Simulation summary

## O1 Ru1 Zr6 in P-1, #2
r²SCAN results
mean Bader charge on zirconium atoms: 0.68 e
mean Bader charge on ruthenium atoms: -2.56 e
mean Bader charge on oxygen atoms: -1.49 e

## Ge1 Hf1 O6 Sr2 in P4/mmm, #123
r²SCAN results
mean Bader charge on strontium atoms: 1.63 e
mean Bader charge on hafnium atoms: 2.69 e
mean Bader charge on germanium atoms: 2.50 e
mean Bader charge on oxygen atoms: -1.41 e

## Pt3 Sn1 Sr3 in Cmcm, #63
r²SCAN results
mean Bader charge on strontium atoms: 1.36 e
mean Bader charge on platinum atoms: -1.33 e
mean Bader charge on tin atoms: -0.07 e

## C7H8N2O3S in P-1, #2
r2SCAN+rVV10 results
mean Bader charge on carbon atoms: 0.64 e
mean Bader charge on hydrogen atoms: 0.17 e
mean Bader charge on oxygen atoms: -1.20 e
mean Bader charge on nitrogen atoms: -1.32 e
mean Bader charge on sulfur atoms: 0.33 e

## Ba1 Pd2 S4 Sn1 in I-42m, #121
r²SCAN results
mean Bader charge on barium atoms: 1.50 e
mean Bader charge on palladium atoms: 0.21 e
mean Bader charge on tin atoms: 1.45 e
mean Bader charge on sulfur atoms: -0.85 e

## In1 Ir1 La1 O6 in P-31c, #163
r²SCAN results
mean Bader charge on lanthanum atoms: 2.29 e
mean Bader charge on indium atoms: 1.97 e
mean Bader charge on iridium atoms: 2.31 e
mean Bader charge on oxygen atoms: -1.09 e

## sarabauite CaSb10O10S6
r²SCAN results
mean Bader charge on calcium atoms: 1.66 e
mean Bader charge on antimony atoms: 1.68 e
mean Bader charge on oxygen atoms: -1.31 e
mean Bader charge on sulfur atoms: -0.91 e

## Sr2V3O8(OH) in P21/m
r2SCAN+U results
mean Bader charge on strontium atoms: 1.69 e
mean Bader charge on vanadium atoms: 2.18 e
mean Bader charge on oxygen atoms: -1.17 e
mean Bader charge on hydrogen atoms: 0.64 e

## B4 Os3 Sc1 in Cmcm, #63
r²SCAN results
mean Bader charge on scandium atoms: 1.66 e
mean Bader charge on osmium atoms: -0.32 e
mean Bader charge on boron atoms: -0.18 e

## As3 Ca1 Co5 in Cmcm, #63
r²SCAN results
mean Bader charge on calcium atoms: 1.43 e
mean Bader charge on cobalt atoms: 0.07 e
mean Bader charge on arsenic atoms: -0.60 e

## Ir1 Nb14 Pd1 in Cmmm, #65
r²SCAN results
mean Bader charge on niobium atoms: 0.22 e
mean Bader charge on iridium atoms: -1.83 e
mean Bader charge on palladium atoms: -1.23 e

## Ba2 In1 Ni4 Sn1 in P-3m1, #164
r²SCAN results
mean Bader charge on barium atoms: 1.19 e
mean Bader charge on nickel atoms: -0.50 e
mean Bader charge on indium atoms: -0.12 e
mean Bader charge on tin atoms: -0.28 e

## Ca1 La4 P5 in Immm, #71
r2SCAN+rVV10 results
mean Bader charge on calcium atoms: 1.46 e
mean Bader charge on lanthanum atoms: 1.70 e
mean Bader charge on phosphorus atoms: -1.65 e

## Ba1 Ca3 Pt1 in Pmn21, #31
r2SCAN+rVV10 results
mean Bader charge on barium atoms: 0.80 e
mean Bader charge on calcium atoms: 0.73 e
mean Bader charge on platinum atoms: -2.98 e

## Cd3 In2 Te6 in C2, #5
r2SCAN+rVV10 results
mean Bader charge on cadmium atoms: 0.58 e
mean Bader charge on indium atoms: 0.83 e
mean Bader charge on tellurium atoms: -0.56 e

## Hf3 Ru4 Sc1 in Pmmm, #47
r²SCAN results
mean Bader charge on scandium atoms: 1.54 e
mean Bader charge on hafnium atoms: 1.56 e
mean Bader charge on ruthenium atoms: -1.56 e

## Ca2 O7 Rh2 in Fd-3m, #227
r²SCAN results
mean Bader charge on calcium atoms: 1.60 e
mean Bader charge on rhodium atoms: 1.85 e
mean Bader charge on oxygen atoms: -0.99 e

## Ir1 La1 Pd1 Sn2 in P21/m, #11
r²SCAN results
mean Bader charge on lanthanum atoms: 1.63 e
mean Bader charge on iridium atoms: -1.54 e
mean Bader charge on palladium atoms: -0.79 e
mean Bader charge on tin atoms: 0.35 e

## Ni1 P1 S1 in P21/c, #14
r²SCAN results
mean Bader charge on nickel atoms: 0.39 e
mean Bader charge on phosphorus atoms: 0.22 e
mean Bader charge on sulfur atoms: -0.61 e

## Ca3Cu3Ga8 in Immm
r²SCAN results
mean Bader charge on calcium atoms: 1.34 e
mean Bader charge on copper atoms: -0.33 e
mean Bader charge on gallium atoms: -0.38 e

## Pd3 Pt1 Se4 in P42/m, #84
r²SCAN results
mean Bader charge on palladium atoms: 0.21 e
mean Bader charge on platinum atoms: 0.03 e
mean Bader charge on selenium atoms: -0.17 e

## Ge2 Mo1 V5 in P-4m2, #115
r²SCAN results
mean Bader charge on vanadium atoms: 0.58 e
mean Bader charge on molybdenum atoms: -0.42 e
mean Bader charge on germanium atoms: -1.23 e

## CdGaON in Pca21
r²SCAN results
mean Bader charge on cadmium atoms: 1.15 e
mean Bader charge on gallium atoms: 1.71 e
mean Bader charge on oxygen atoms: -1.28 e
mean Bader charge on nitrogen atoms: -1.59 e

## Cu1 Ti3 Zn12 in P4/mmm, #123
r²SCAN results
mean Bader charge on titanium atoms: 1.24 e
mean Bader charge on copper atoms: -0.21 e
mean Bader charge on zinc atoms: -0.29 e